Calculated properties

O at the asymmetric 52.2° grain boundary (3 -4 0)/(2 -11 10) (Σ75) in bcc Mo, lowest arrangement found, 1.34 solute atoms per nm²
functional: r2SCAN meta-GGA
shortest O–Mo interatomic distance: 2.04 Å
average Bader charge of the O solute atoms: -1.22 e
mean Voronoi volume V_Vor per O impurity atom: 11.6 Å3